First-principles data

Re (space group No. 194), free-standing 0.64 nm diameter [2-1-10] nanowire, 6 atoms per repeat | PBEsol on rescaled r2SCAN geometries (remark: not checked against measurements) | excess energy over the bulk crystal (0 K): 2.160 eV/atom | excess energy per nominal surface area (0 K): 3.78 J/m²
Al<sub>3</sub>Zr (space group No. 139), free-standing 1.94 nm thick (001) film, D023 structure, 13 atomic layers, both faces Al-terminated and cut 2.14 Å above the next Al/Zr layer | RPBE on rescaled r2SCAN geometries (remark: not checked against measurements) | excess energy over the bulk crystal (0 K, surplus atoms referred to Al metal): 0.137 eV/atom | excess energy per nominal surface area (0 K, surplus atoms referred to Al metal): 1.21 J/m²
Os<sub>2</sub>Al<sub>3</sub> (space group No. 139), free-standing 1.06 nm diameter [100] nanowire, 20 atoms per repeat, as Al12Os8 | PBEsol on rescaled r2SCAN geometries (remark: not checked against measurements) | excess energy over the bulk crystal (0 K): 0.871 eV/atom | excess energy per nominal surface area (0 K): 2.71 J/m²
HfSi2 (space group Cmcm), free-standing 1.18 nm thick (110) film, 20 atomic layers, both faces Si-terminated and cut 0.38 Å above the next Si layer | PBEsol on rescaled r2SCAN geometries (remark: not checked against measurements) | excess energy over the bulk crystal (0 K, surplus atoms referred to diamond Si): 0.293 eV/atom | excess energy per nominal surface area (0 K, surplus atoms referred to diamond Si): 1.74 J/m²
Cu<sub>3</sub>Al (space group No. 59), free-standing 0.64 nm thick (010) film, with the a axis shorter than b, 5 atomic layers, both faces Al/Cu-terminated | PBEsol on rescaled r2SCAN geometries (remark: not checked against measurements) | excess energy over the bulk crystal (0 K, surplus atoms referred to Al metal): 0.369 eV/atom | excess energy per nominal surface area (0 K, surplus atoms referred to Al metal): 1.58 J/m²
ZrN (space group No. 225), free-standing 1.78 nm thick (110) film, 11 atomic layers | DFT (r2SCAN) (remark: not checked against measurements; magnetic here, unlike the bulk, perhaps spuriously) | excess energy over the bulk crystal (0 K): 0.231 eV/atom | excess energy per nominal surface area (0 K): 2.74 J/m²
Al<sub>3</sub>Ti (space group No. 139), free-standing 0.75 nm diameter [001] nanowire, D022 structure, 24 atoms per repeat, as Al18Ti6 | PBEsol on rescaled r2SCAN geometries (remark: not checked against measurements; partly reconstructed from the ideal cut) | excess energy over the bulk crystal (0 K): 1.069 eV/atom | excess energy per nominal surface area (0 K): 2.05 J/m²
PdSi (space group No. 62), free-standing 0.64 nm diameter [100] nanowire, 12 atoms per repeat, as Pd6Si6 | RPBE on rescaled r2SCAN geometries (remark: not checked against measurements) | excess energy over the bulk crystal (0 K): 0.628 eV/atom | excess energy per nominal surface area (0 K): 1.06 J/m²
Cu<sub>2</sub>Al<sub>3</sub> (space group No. 164), free-standing 0.43 nm thick (10-10) film, 4 atomic layers, both faces Al-terminated | PBEsol on rescaled r2SCAN geometries (remark: not checked against measurements) | excess energy over the bulk crystal (0 K, surplus atoms referred to Al metal): 0.580 eV/atom | excess energy per nominal surface area (0 K, surplus atoms referred to Al metal): 1.36 J/m²
Ti (space group No. 194), free-standing 0.23 nm thick (0001) film, 1 atomic layer | DFT (r2SCAN) (remark: not checked against measurements; magnetic here, unlike the bulk, perhaps spuriously) | excess energy over the bulk crystal (0 K): 2.029 eV/atom | excess energy per nominal surface area (0 K): 2.18 J/m²
MoSi2 (space group I4/mmm), free-standing 2.27 nm thick (110) film, 10 atomic layers | DFT (r2SCAN) (remark: not checked against measurements) | excess energy over the bulk crystal (0 K): 0.170 eV/atom | excess energy per nominal surface area (0 K): 2.30 J/m²
ScAl (space group No. 221), free-standing 1.26 nm diameter [111] nanowire, 38 atoms per repeat, as Al19Sc19 | PBEsol on rescaled r2SCAN geometries (remark: not checked against measurements; partly reconstructed from the ideal cut) | excess energy over the bulk crystal (0 K): 0.562 eV/atom | excess energy per nominal surface area (0 K): 1.50 J/m²
Nb3Al (space group Pm-3n), free-standing 1.24 nm thick (100) film, 9 atomic layers, both faces Al/Nb-terminated | DFT (r2SCAN) (remark: not checked against measurements; magnetic here, unlike the bulk, perhaps spuriously) | excess energy over the bulk crystal (0 K, surplus atoms referred to Al metal): 0.350 eV/atom | excess energy per nominal surface area (0 K, surplus atoms referred to Al metal): 1.97 J/m²
TiAl (space group No. 123), free-standing 3.01 nm thick (111) film, indices of the four-atom cell, 13 atomic layers | PBEsol on rescaled r2SCAN geometries (remark: not checked against measurements) | excess energy over the bulk crystal (0 K): 0.125 eV/atom | excess energy per nominal surface area (0 K): 1.89 J/m²
HfN (space group Fm-3m), free-standing 1.8 nm thick (100) film, 8 atomic layers | PBEsol on rescaled r2SCAN geometries (remark: not checked against measurements) | excess energy over the bulk crystal (0 K): 0.134 eV/atom | excess energy per nominal surface area (0 K): 1.71 J/m²
Ni (space group No. 225), free-standing 2.94 nm thick (100) film, 17 atomic layers | DFT (PBEsol) (remark: not checked against measurements) | excess energy over the bulk crystal (0 K): 0.116 eV/atom | excess energy per nominal surface area (0 K): 2.63 J/m²
OsSi (space group No. 221), free-standing 0.94 nm diameter [100] nanowire, 16 atoms per repeat, as Os8Si8 | RPBE on rescaled r2SCAN geometries (remark: not checked against measurements) | excess energy over the bulk crystal (0 K): 0.719 eV/atom | excess energy per nominal surface area (0 K): 2.08 J/m²
TiSi<sub>2</sub> (space group No. 70), free-standing 1.28 nm diameter [001] nanowire, with a the shortest axis and c the longest, 78 atoms per repeat, as Ti26Si52 | RPBE on rescaled r2SCAN geometries (remark: not checked against measurements; partly reconstructed from the ideal cut) | excess energy over the bulk crystal (0 K): 0.483 eV/atom | excess energy per nominal surface area (0 K): 1.73 J/m²
TaSi<sub>2</sub> (space group No. 180), free-standing 0.47 nm diameter [0001] nanowire, 8 atoms per repeat, as Ta3Si5 | PBEsol on rescaled r2SCAN geometries (remark: not checked against measurements) | excess energy over the bulk crystal (0 K, surplus atoms referred to Ta metal): 1.895 eV/atom | excess energy per nominal surface area (0 K, surplus atoms referred to Ta metal): 2.50 J/m²
PtAl<sub>2</sub> (space group No. 225), free-standing 2.29 nm thick (110) film, 11 atomic layers | PBEsol on rescaled r2SCAN geometries (remark: not checked against measurements) | excess energy over the bulk crystal (0 K): 0.141 eV/atom | excess energy per nominal surface area (0 K): 1.52 J/m²
Al<sub>2</sub>Sc (space group No. 227), free-standing 0.36 nm thick (110) film, 3 atomic layers, both faces Al-terminated | PBEsol on rescaled r2SCAN geometries (remark: not checked against measurements) | excess energy over the bulk crystal (0 K, surplus atoms referred to Al metal): 0.960 eV/atom | excess energy per nominal surface area (0 K, surplus atoms referred to Al metal): 1.53 J/m²
Mo<sub>3</sub>Al (space group No. 223), free-standing 1.42 nm thick (100) film, 11 atomic layers, both faces Al/Mo-terminated | RPBE on rescaled r2SCAN geometries (remark: not checked against measurements) | excess energy over the bulk crystal (0 K, surplus atoms referred to Al metal): 0.321 eV/atom | excess energy per nominal surface area (0 K, surplus atoms referred to Al metal): 2.37 J/m²
Pt<sub>2</sub>Al<sub>3</sub> (space group No. 164), free-standing 1.06 nm thick (01-12) film, 15 atomic layers | RPBE on rescaled r2SCAN geometries (remark: not checked against measurements) | excess energy over the bulk crystal (0 K): 0.261 eV/atom | excess energy per nominal surface area (0 K): 1.35 J/m²
MoP (space group No. 187), free-standing 2.05 nm diameter [0001] nanowire, 73 atoms per repeat, as Mo37P36 | RPBE on rescaled r2SCAN geometries (remark: not checked against measurements) | excess energy over the bulk crystal (0 K, surplus atoms referred to Mo metal): 0.364 eV/atom | excess energy per nominal surface area (0 K, surplus atoms referred to Mo metal): 2.05 J/m²